First-principles data

Crystal & System & Functional & Result \\
\hline
intermediate in the aqueous cleavage of the Si-Br bond of Si(SiH3)3-Br (a cluster model of silicon after a halogen's etch) by HF & 6 further explicit waters, etchant at 1 mol/L, associative path; at this point: adduct & B3LYP-D4/C-PCM & Si–Br distance to the leaving group 2.895 Å; new-bond length d(Si–F) 1.747 Å; new bond–leaving group bond angle 180 deg \\
ligand-exchange pathway from SiBr4 + Ga(CH3)3 to SiBr3CH3 + Ga(CH3)2Br in the gas phase & - & ωB97X-D3(BJ) & internuclear separation of the reacting Si–Br bond in the first reactant 2.18 Å; Mayer's bond order for the reacting silicon-bromine bond in the first-listed reactant 1.26; q(Si) (Hirshfeld, reactant 1) 0.25 e; length of the reacting Ga–C bond in the second reactant 1.97 Å; Ga–C Mayer bond order in the second reactant (reacting bond) 1.03; Hirshfeld atomic charge q(Ga) in the second reactant 0.52 e \\
reaction of SiH2Cl2 with HBr to form SiH2BrCl and HCl in the gas phase & - & ωB97X-D3(BJ) & Si-Br bond length in the first product (bond formed by the reaction) 2.20 Å; MBO of the newly formed Si–Br bond in product 1 1.18; q_Si (Hirshfeld, product 1) 0.33 e; length of the newly formed H–Cl bond in the second product 1.28 Å; Mayer bond order (MBO) of the newly formed H–Cl bond in the second product 0.99 \\
the reactant complex of the gas-phase ligand exchange MoBr4 + SiCl4 → MoBr3Cl + SiBrCl3 & triplet & ωB97X-D3(BJ) & Si-Br bond distance (bond that forms during the reaction) 3.99 Å; Mayer bond index of the Si-Br bond that the reaction creates 0.00 \\
ligand-exchange reaction SiH2Br2 + SiH4 → SiH3Br + SiH3Br in the gas phase & - & ωB97X-D3(BJ) & internuclear separation of the reacting Si–Br bond in the first reactant 2.20 Å; Mayer's bond order for the reacting silicon-bromine bond in the first-listed reactant 1.18; q(Si) (Hirshfeld, reactant 1) 0.30 e; length of the reacting Si–H bond in the second reactant 1.48 Å; Si–H Mayer bond order in the second reactant (reacting bond) 0.96; Hirshfeld atomic charge q(Si) in the second reactant 0.29 e \\
the transition state of the gas-phase ligand exchange BBr3 + SiH(CH3)3 → BHBr2 + SiBr(CH3)3 & singlet path & ωB97X-D3(BJ) & length of the forming Si–Br bond 2.68 Å; Mayer bond order (MBO) of the Si–Br bond being formed 0.42 \\
transition state for gas-phase ligand exchange between SiBr4 and SiH2Cl2 to give SiHBr3 and SiHBrCl2 & singlet path & ωB97X-D3(BJ) & breaking Si–Br bond length 2.32 Å; bond order (Mayer) of the Si–Br bond undergoing cleavage 0.86; breaking Si–H bond length 1.61 Å; bond order (Mayer) of the Si–H bond undergoing cleavage 0.50; length of the forming Si–H bond 1.69 Å; Mayer bond order (MBO) of the Si–H bond being formed 0.42 \\